Calculated properties

Within PBEsol, harmonic, Tl₂SrTa₂O₇ (space group C2/m) is found to have a softest optical mode frequency at q = 0 in GGA-PBEsol (negative if unstable) of 38 1/cm, an ω_max(Γ) (PBEsol, no NAC) of 750 1/cm, a lowest cell-doubling zone-boundary phonon frequency from PBEsol (imaginary frequencies given as negative) of -76 1/cm, a most negative imaginary-mode wavenumber calculated with the PBEsol functional (0 if none) of -76 1/cm and an upper edge of the PBEsol phonon spectrum of 900 1/cm.
RbLaHf₂O₆ (space group P4/mmm) was studied in PBEsol, harmonic, where its softest optical mode frequency at q = 0 in GGA-PBEsol (negative if unstable) equals -68 1/cm, its ω_max(Γ) (PBEsol, no NAC) equals 766 1/cm, its lowest cell-doubling zone-boundary phonon frequency from PBEsol (imaginary frequencies given as negative) equals -144 1/cm, its most negative imaginary-mode wavenumber calculated with the PBEsol functional (0 if none) equals -144 1/cm and its upper edge of the PBEsol phonon spectrum equals 841 1/cm.
Within PBEsol, harmonic, KNaF2 (space group Fd-3m) is found to have a softest optical mode frequency at q = 0 in GGA-PBEsol (negative if unstable) of 96 1/cm, an ω_max(Γ) (PBEsol, no NAC) of 283 1/cm, a lowest cell-doubling zone-boundary phonon frequency from PBEsol (imaginary frequencies given as negative) of 75 1/cm, a most negative imaginary-mode wavenumber calculated with the PBEsol functional (0 if none) of 0 1/cm, an upper edge of the PBEsol phonon spectrum of 350 1/cm and a ⟨ω_ph⟩ from PBEsol of 182 1/cm.
Within PBEsol, harmonic, KMo₃Te₃ (space group P6₃/m) is found to have a softest optical mode frequency at q = 0 in GGA-PBEsol (negative if unstable) of 35 1/cm, an ω_max(Γ) (PBEsol, no NAC) of 272 1/cm, a lowest cell-doubling zone-boundary phonon frequency from PBEsol (imaginary frequencies given as negative) of 19 1/cm, a most negative imaginary-mode wavenumber calculated with the PBEsol functional (0 if none) of 0 1/cm, an upper edge of the PBEsol phonon spectrum of 282 1/cm and a ⟨ω_ph⟩ from PBEsol of 149 1/cm.
Ba2HfZrO6 (space group Fm-3m) was studied in PBEsol, harmonic, where its softest optical mode frequency at q = 0 in GGA-PBEsol (negative if unstable) equals -56 1/cm, its ω_max(Γ) (PBEsol, no NAC) equals 805 1/cm, its lowest cell-doubling zone-boundary phonon frequency from PBEsol (imaginary frequencies given as negative) equals 60 1/cm, its most negative imaginary-mode wavenumber calculated with the PBEsol functional (0 if none) equals -56 1/cm, its upper edge of the PBEsol phonon spectrum equals 805 1/cm and its PBEsol phonon frequency of the octahedral tilting mode (imaginary shown as negative) equals -56 1/cm.
Within PBEsol, harmonic, KMgAlP₂ (space group C2/m) (element: K) is found to have a softest optical mode frequency at q = 0 in GGA-PBEsol (negative if unstable) of 52 1/cm, an ω_max(Γ) (PBEsol, no NAC) of 425 1/cm, a lowest cell-doubling zone-boundary phonon frequency from PBEsol (imaginary frequencies given as negative) of 28 1/cm, a most negative imaginary-mode wavenumber calculated with the PBEsol functional (0 if none) of 0 1/cm, an upper edge of the PBEsol phonon spectrum of 441 1/cm and a ⟨ω_ph⟩ from PBEsol of 221 1/cm.
Within PBEsol, harmonic, M-YNbO₄ is found to have a softest optical mode frequency at q = 0 in GGA-PBEsol (negative if unstable) of 134 1/cm, an ω_max(Γ) (PBEsol, no NAC) of 799 1/cm, a lowest cell-doubling zone-boundary phonon frequency from PBEsol (imaginary frequencies given as negative) of 81 1/cm, a most negative imaginary-mode wavenumber calculated with the PBEsol functional (0 if none) of 0 1/cm, an upper edge of the PBEsol phonon spectrum of 828 1/cm and a ⟨ω_ph⟩ from PBEsol of 363 1/cm. In experiments on it, the highest zone-centre phonon is 815 cm⁻¹ (M fergusonite (monoclinic), powder, Raman-active modes only, Raman spectroscopy).
NaBi(CO₃)₂ (space group I222) was studied in PBEsol, harmonic, where its softest optical mode frequency at q = 0 in GGA-PBEsol (negative if unstable) equals 30 1/cm, its ω_max(Γ) (PBEsol, no NAC) equals 1544 1/cm, its lowest cell-doubling zone-boundary phonon frequency from PBEsol (imaginary frequencies given as negative) equals -4 1/cm and its upper edge of the PBEsol phonon spectrum equals 1573 1/cm.
La₂ScAlO₆ (space group R3̄) was studied in PBEsol, harmonic, where its softest optical mode frequency at q = 0 in GGA-PBEsol (negative if unstable) equals -14 1/cm, its ω_max(Γ) (PBEsol, no NAC) equals 719 1/cm, its lowest cell-doubling zone-boundary phonon frequency from PBEsol (imaginary frequencies given as negative) equals 59 1/cm and its upper edge of the PBEsol phonon spectrum equals 719 1/cm.
BiAl(BO₃)₂ (space group R3̄) was studied in PBEsol, harmonic, where its softest optical mode frequency at q = 0 in GGA-PBEsol (negative if unstable) equals 120 1/cm, its ω_max(Γ) (PBEsol, no NAC) equals 1249 1/cm, its lowest cell-doubling zone-boundary phonon frequency from PBEsol (imaginary frequencies given as negative) equals 58 1/cm, its most negative imaginary-mode wavenumber calculated with the PBEsol functional (0 if none) equals 0 1/cm, its upper edge of the PBEsol phonon spectrum equals 1363 1/cm and its ⟨ω_ph⟩ from PBEsol equals 525 1/cm.
K₂Cd(N₃)₄ (space group I4̄2m) was studied in PBEsol, harmonic, where its softest optical mode frequency at q = 0 in GGA-PBEsol (negative if unstable) equals 29 1/cm, its ω_max(Γ) (PBEsol, no NAC) equals 2181 1/cm, its lowest cell-doubling zone-boundary phonon frequency from PBEsol (imaginary frequencies given as negative) equals -41 1/cm, its most negative imaginary-mode wavenumber calculated with the PBEsol functional (0 if none) equals -41 1/cm and its upper edge of the PBEsol phonon spectrum equals 2213 1/cm.
ThNI (space group P4/nmm) (element: N) was studied in PBEsol, harmonic, where its softest optical mode frequency at q = 0 in GGA-PBEsol (negative if unstable) equals 58 1/cm, its ω_max(Γ) (PBEsol, no NAC) equals 565 1/cm, its lowest cell-doubling zone-boundary phonon frequency from PBEsol (imaginary frequencies given as negative) equals 13 1/cm, its most negative imaginary-mode wavenumber calculated with the PBEsol functional (0 if none) equals 0 1/cm, its upper edge of the PBEsol phonon spectrum equals 651 1/cm and its ⟨ω_ph⟩ from PBEsol equals 223 1/cm.